First-principles data

crystal	symmetry	system	theory	remark	result
Ag2ClI	I-42d	-	PBEsol+D3(BJ)	doubtful: it relaxed to a cell whose proportions differ from the given one's by over 8%	volume per atom 29 Å³/atom
InGa4Al	C2/m	(110)-oriented surface, 11.8 Å thick film	DFT-HSE06	doubtful	DOS within ~0.2 eV of EF 0.311 states/eV per atom
Au5Ag4Ge	P4/mmm	-	DFT-PBEsol	-	enthalpy of formation 0.0 eV/atom
WIrRh	P2_1/m	(010)-oriented surface, 8.7 Å thick film	HISS	-	workfunction 5.2 eV